Computed values

GGA-PBEsol gives ordered Ga0.75Al0.25P (space group Amm2) ((001) biaxial strain, ε = +0.75%) a lattice constant a of 3.880 Å, a lattice constant b of 7.759 Å, a lattice constant c of 10.81 Å, a density of 3.674 g/cm³, a mean distance to the nearest neighbour of 2.363 Å and a shortest distance from Al to its first shell of neighbours of 2.364 Å.